First-principles data

Q: What does r²SCAN give for Mn7ZrO12 (manganese zirconium oxide) [Immm]?
A: The ΔHf is -2.18 eV atom⁻¹.

Q: What does vdW-DF3-opt2 give for dipotassium oxide [R-3m]?
A: The magnetic moment is 0.00 μB/atom.

Task: estimate the r²SCAN+rVV10 result for Ba2Ag5BiTe6 (barium silver bismuth telluride) [C2/m].
Answer: magnetic moment 0.00 μB/atom

Task: estimate the GGA-PBE result for SrPtSi3 (strontium platinum silicide) [I4mm].
Answer: density 6.49 g/cm³, decomposition energy ΔEd (compound minus competing phases) -62 meV/atom, cohesion energy 4.82 eV atom⁻¹ and D(EF) 0.32 per eV per atom